Simulation summary

Calculations on Na₂VCO₇P (space group P2₁, No. 4) with r2SCAN+U yield a mean Bader basin volume (Na) of 8.8 Å³, a mean Bader basin volume (V) of 8.3 Å³, a mean Bader basin volume (C) of 3.5 Å³, a mean Bader basin volume (P) of 2.8 Å³ and a mean Bader basin volume (O) of 16.3 Å³.
With r2SCAN, we obtain for Co₂YB₂ (space group C2/c, No. 15) a net moment of 0.00 μB per atom.
Calculations on USr₂K₂O₆ (space group C2/m, No. 12) with r2SCAN yield a nearest neighbours (U–O) of 2.08 Å, a nearest neighbours (Sr–O) of 2.47 Å and a nearest neighbours (K–O) of 2.76 Å.
With r2SCAN+rVV10, we obtain for Sr₂Li₃Br₇ (space group Cmc2₁, No. 36) a nearest neighbours (Li–Br) of 2.50 Å and a nearest neighbours (Sr–Br) of 2.98 Å.
Calculations on CaNiCuP2 (space group I-4m2) with r2SCAN yield an absorption of a small sphere in water (400 to 700 nm) of 16 μm²/μm³ and an absorption of a small sphere in water (700 to 1350 nm) of 8.6 μm²/μm³.
With r2SCAN+U, we obtain for dicalcium ferrite (space group Ima2, No. 46) an elastic constant (C44) of 54.9 GPa, an elastic constant (C55) of 63.4 GPa and an elastic constant (C66) of 68.8 GPa.
With r2SCAN+U shifted to the HSE06 gap, we obtain for TiFe₂Li₃O₆ (space group P1̄, No. 2) a refractive index at 589 nm (at 49° from c) of 0.01, a refractive index at 589 nm (at 33° from b) of 2.09 and a refractive index at 589 nm (at 30° from a) of 2.29.
Calculations on IrCu₃Cs₂F₁₂ (space group R3̄m, No. 166) with r2SCAN shifted to the HSE06 gap yield a calculated onset above band gap of 0.08 eV, an onset of direct absorption at 10 per μm of 2.71 eV, a direct absorption at 589 nm of 0.00 per μm and an efficiency of an ideal solar cell 0.5 μm thick by direct absorption of 11.5 %.